cubic ordered Al₀.₇₅In₀.₂₅P in P4̄3m, ordered P4̄2m structure | GFN1-xTB (tight binding) | E − E(P4̄3m ordering) -0.003 meV/atom
orthorhombic ordered Zn₀.₇₅Hg₀.₂₅Te in Amm2, ordered Ima2 structure | MACE-MPA-0 (machine-learned potential) | E − E(P4̄3m ordering) 1.553 meV/atom
Au4Al5Ga3 in P-42m, P-42m order with 58% unlike pairs | DFT-PBEsol (remark: doubtful: it includes the strain energy of another functional's geometry) | E − E(P4̄3m ordering) 3.116 meV/atom
orthorhombic B₃GaP₄ in Amm2, ordered Ima2 structure | DFT-PBEsol | E − E(P4̄3m ordering) 9.230 meV/atom